{"formula": "W4Mo3N7", "sg": "P-6m2", "case": "P-6m2 order with 14% unlike pairs", "xc": "PBE", "remark": "doubtful: it includes the strain energy of another functional's geometry", "energy relative to the P-6m2 order with 21% unlike pairs [meV/atom]": 4.535}
{"formula": "Y2Ge2Te5", "sg": "#164", "xc": "vdW-DF-cx", "calculated band gap [eV]": 0.95}
{"formula": "Ag4BaN2", "sg": "I41/amd", "xc": "PBE", "energy of formation [eV per atom]": 0.35}
{"formula": "LiSrGaP2", "sg": "#119", "xc": "PBEsol", "lowest optical phonon at the zone centre (negative if imaginary) [cm⁻¹]": 82.98}
{"formula": "Mg2SnGeO6", "sg": "R3", "case": "+2.25% shear strain between [1-100] and [0001]", "xc": "LDA", "mean distance to the nearest neighbour [Å]": 1.938, "shortest distance from O to its first shell of neighbours [Å]": 1.861, "longest distance from O to its first shell of neighbours [Å]": 2.217}
{"formula": "InAlSb2", "sg": "P-4m2", "case": "at 4 GPa", "xc": "LDA", "remark": "without LO-TO splitting", "top optical phonon [cm⁻¹]": 336}
{"formula": "Cd6ZnSTe6", "sg": "#8", "case": "+1% (100) biaxial strain", "xc": "PBE", "mean electron mass [electron masses]": 0.07}
{"formula": "AgAuSn", "sg": "#139", "xc": "r²SCAN", "remark": "doubtful: it includes the strain energy of another functional's geometry", "energy of formation [eV per atom]": -0.06}